First-principles data

crystal	space group	functional	unit-cell parameter a [Å]	expt.
antifluorite rubidium(I) oxide	Fm$\bar{3}$m	r2SCANh	6.731	a = 6.742 Å (cubic)